NbPt3 (space group Pm-3m)
functional: r2SCAN-L
average DOS within approximately ±0.2 eV of the Fermi level: 1.389 states/eV per atom
average Fermi velocity: 2.433 10⁵ m/s

SnPb2CGe2 (space group I-4m2), +3.6% shear strain between [001] and [110]
functional: PBEsol
wavenumber of the lowest-lying optical phonon at the Brillouin zone centre (negative if imaginary): 33.58 cm-1